{"compound": "monoclinic Ti₄RuGe", "space_group": "P2₁/m", "method": "r2SCAN meta-GGA", "remark": "the magnetic order is undecided", "maximum local magnetic moment [μB]": 0.25, "μ0M [T]": 0.00, "magnitude of the spin polarisation P at the Fermi energy [%]": 0.00, "energetic preference for ferromagnetism over the lowest-lying alternative ordering [meV per magnetic atom]": -3}
{"compound": "rhombohedral Ba₄Mo₂ReO₁₂", "space_group": "R3̄m", "method": "r2SCAN+U", "maximum local magnetic moment [μB]": 1.14, "μ0M [T]": 0.00, "energetic preference for ferromagnetism over the lowest-lying alternative ordering [meV per magnetic atom]": -124.5}
{"compound": "Cs3PrN2", "space_group": "P-421m", "method": "r2SCAN meta-GGA", "remark": "4f moments left out", "maximum local magnetic moment [μB]": 0.13, "μ0M [T]": 0.00, "magnitude of the spin polarisation P at the Fermi energy [%]": 0.00}
{"compound": "Fe2O(AsF6)4F", "space_group": "Pmc21", "method": "r2SCAN+U+rVV10", "maximum local magnetic moment [μB]": 3.66, "μ0M [T]": 0.00, "energetic preference for ferromagnetism over the lowest-lying alternative ordering [meV per magnetic atom]": -7}
{"compound": "hexagonal LiAlMo₄O₈", "space_group": "P6₃mc", "method": "r2SCAN+U", "maximum local magnetic moment [μB]": 1.70, "μ0M [T]": 0.00, "energetic preference for ferromagnetism over the lowest-lying alternative ordering [meV per magnetic atom]": -222}
{"compound": "cubic Co₆RhPd", "space_group": "Fm3̄m", "method": "r2SCAN meta-GGA", "maximum local magnetic moment [μB]": 2.11, "μ0M [T]": 1.60, "magnitude of the spin polarisation P at the Fermi energy [%]": 55, "energetic preference for ferromagnetism over the lowest-lying alternative ordering [meV per magnetic atom]": 165}
{"compound": "trigonal BeNiHfS₄", "space_group": "P3m1", "method": "r2SCAN+rVV10", "maximum local magnetic moment [μB]": 1.24, "μ0M [T]": 0.01, "magnitude of the spin polarisation P at the Fermi energy [%]": 15}
{"compound": "orthorhombic NaAg₂Cu₂Fe₅Se₁₀", "space_group": "P222", "method": "r2SCAN meta-GGA", "maximum local magnetic moment [μB]": 3.34, "μ0M [T]": 0.00, "energetic preference for ferromagnetism over the lowest-lying alternative ordering [meV per magnetic atom]": -447}
{"compound": "orthorhombic V(AsO₄)F", "space_group": "Pna2₁", "method": "r2SCAN+U+rVV10", "maximum local magnetic moment [μB]": 0.81, "μ0M [T]": 0.11, "energetic preference for ferromagnetism over the lowest-lying alternative ordering [meV per magnetic atom]": 1}
{"compound": "orthorhombic Mg₂HfV₂O₆", "space_group": "Pnma", "method": "r2SCAN+U", "maximum local magnetic moment [μB]": 2.12, "μ0M [T]": 0.00, "energetic preference for ferromagnetism over the lowest-lying alternative ordering [meV per magnetic atom]": -177}
{"compound": "orthorhombic NaLaTc₂O₆", "space_group": "Pmn2₁", "method": "HSE06 hybrid DFT", "maximum local magnetic moment [μB]": 1.60, "μ0M [T]": 0.00, "energetic preference for ferromagnetism over the lowest-lying alternative ordering [meV per magnetic atom]": -248}
{"compound": "orthorhombic LaO₂", "space_group": "Cmcm", "method": "r2SCAN meta-GGA", "maximum local magnetic moment [μB]": 0.75, "μ0M [T]": 0.28, "energetic preference for ferromagnetism over the lowest-lying alternative ordering [meV per magnetic atom]": 15}